| compound | space group | system | functional | remark | CBM effective mass [m_0] | measured |
|---|---|---|---|---|---|---|
| CsPbI3 | Cmcm | in the TlPbI3 lattice | LAK | - | 0.51 | - |
| Au4Sc4TeSe7 | Pm | in the Au4In4TeSe7 lattice | DFT-r2SCAN | doubtful: a control may not isolate what it is meant to, or may not be quite as described | 1.24 | - |
| CO2 | Pbcn | - | vdW-DF3-opt2 | - | 0.73 | - |
| LiVTe2 | P63/mmc | - | DFT-r2SCAN | - | 0.95 | - |
| MgAg2ZrSe4 | I-4 | - | DFT (LDA) | - | 0.75 | - |
| 15R-SiC | R3m | -1.6% uniaxial strain along [1-100] | DFT (LDA) | - | 0.35 | unstrained SiC (15R, R3m): electron mass = 1 m_e |
| BN | P-6m2 | +3% uniaxial strain along [1-100], other dimensions held | HLE16 | doubtful | 1.40 | - |
| SrPdBi2O6 | R3 | - | vdW-DF2 | - | 1.44 | - |
| O1-NiO2 | - | under uniaxial strain of -1.6% in the [1-100] direction | r2SCAN+D3(BJ) | doubtful | 0.84 | - |
| Na3TeF | Pm-3m | (001) plane strained biaxially by +0.5% | DFT-HSE06 | - | 0.25 | - |
| SbOBr | P4/nmm | (001) plane strained biaxially by +3% | OFR2 | - | 0.34 | - |
| Ga2AlB2As5 | Cm | (010) plane strained biaxially by +1% | DFT-r2SCAN | - | 0.34 | - |
| InHgGaF6 | P312 | - | DFT-PBEsol | - | 0.50 | - |
| C4H11NO2 | P21/c | at 1.5 GPa | rVV10 | - | 1.13 | - |
| Ba2Si3O8 | P21 | (001) plane strained biaxially by +0.75% | PBEsol+D3(BJ) | - | 0.44 | - |
| Y2PdZnO6 | R-3 | - | DFT-HSE06 | - | 1.51 | - |
| CB4Cl6O | R3m | external pressure of 1.5 GPa | r2SCAN+D4 | doubtful | 1.85 | - |
| H8TiP2F6 | P-3m1 | - | DFT (LDA) | doubtful | 4.76 | - |
| BaGe2Te3 | P-3m1 | in the BaSn2Te3 lattice | DFT-r2SCAN | - | 0.25 | - |
| Ba4CdO5 | I4/m | on the lattice of Ba4SrO5 | DFT-PBEsol | - | 0.38 | - |
| Li3NbS3Se | R3m | - | DFT-r2SCAN | - | 1.82 | - |
| Ga2Al4AsSb5 | P3m1 | - | DFT-r2SCAN | - | 0.09 | - |
| SrSnO3 | Imma | under uniaxial strain of +1.2% in the [010] direction | DFT-PBEsol | - | 0.35 | - |
| CH3GeNO | Pnma | external pressure of 4 GPa | TASK | - | 1.22 | - |